DFT results

alpha-alumina [R-3c], point defect In(Al) | DD-RSH-CAM (remark: this charge state isn't settled) | distance from the In atom to its nearest neighbour, O (charge -2) 2.17 Å | displacement of the In atom from the lattice site (charge -2) 0.54 Å
HfZrO4 [Cmmm], In on Zr's site | HSE06 | distance from the In atom to its nearest neighbour, O (charge +1) 2.04 Å | displacement of the In atom from the lattice site (charge +1) 0.33 Å | distance from the In atom to its nearest neighbour, O (charge 0) 2.12 Å | displacement of the In atom from the lattice site (charge 0) 0.11 Å | distance from the In atom to its nearest neighbour, O (charge -1) 2.15 Å | displacement of the In atom from the lattice site (charge -1) 0.00 Å